## Ti2SiGe (space group P-6m2), -2.4% biaxial strain in the (0001) plane, other dimensions held
PBEsol results
remark: doubtful
density of states within about 0.2 eV of the Fermi level: 0.532 states/eV per atom